Computed values

crystal & space group & theory & remark & result \\
\hline
ScAlPAs & P-4m2 & DFT (PBEsol) & - & directional harmonic mean hole mass ⟨1/mh*⟩⁻¹ 0.832 m₀; C11 105.1 GPa; C12 36.78 GPa; C13 59.11 GPa; C33 106.4 GPa \\
monoclinic Zr4VWN6 & C2/m, No. 12 & DFT (LDA) & not the ground state; doubtful: it includes the strain energy of another functional's geometry & E_f -1.9 eV atom⁻¹ \\
Cr3Fe3Ir2N2 & Fmmm & DFT (r2SCAN) & doubtful: the run may have ended in a false, metastable or unconverged electronic or spin state & volumetric mass density 10.35 g/cc; average distance from each atom to its closest neighbor 2.102 Å; a 7.694 Å; lattice parameter b 7.835 Å; lattice parameter c 7.835 Å; mean nearest-neighbour (NN) distance of chromium for a coordination number of 2 1.937 Å \\
rhombohedral Ti2Hf5C7 & R3m, No. 160 & DFT (PBEsol) & - & incompressibility 162 GPa \\